DFT results

## CaZn3Ga [I4mm, no. 107], lead at the gallium position (Pb_Ga), 1/5 substitution
r2SCAN results
electronic DOS in a window of about ±0.4 eV centered on the Fermi energy: 0.369 states/eV per atom

## Pt2Pd7 [P-31m, no. 162], neutral platinum vacancy (V_Pt), supercell of 27 atoms
r2SCAN results
electronic DOS in a window of about ±0.4 eV centered on the Fermi energy: 1.585 states/eV per atom

## La3PdGe3 [Imm2, no. 44], neutral lanthanum vacancy (V_La) (next to 5 Ge and 2 Pd), supercell of 35 atoms
PBEsol results
electronic DOS in a window of about ±0.4 eV centered on the Fermi energy: 0.750 states/eV per atom

## TiMo2Si2C5 [R3m, no. 160]
PBEsol results
electronic DOS in a window of about ±0.4 eV centered on the Fermi energy: 0.379 states/eV per atom